Simulation summary

| formula | symmetry | case | functional | remark | result |
|---|---|---|---|---|---|
| Y5Zr3N8 | R-3m | Va_Zr^× defect, 32-atom cell, from the pure elements | DFT (LDA) | doubtful: it includes the strain energy of another functional's geometry | formation enthalpy 6.5 eV |
| Mg3Si2 | P4/mbm | As_Si defect, 1 in 16 | AM05 | doubtful: it includes the strain energy of another functional's geometry | substitutional energy -0.5 eV |
| IrSnSe4 | C2/m | - | rVV10 | - | formation energy from the elements -0.3 eV atom⁻¹ |
| SnGe4S2Te3 | Cm | Va_Ge^× defect (site 1 of 4), 30-atom cell, from the pure elements | MS0 | doubtful: it includes the strain energy of another functional's geometry | formation enthalpy 0.0 eV |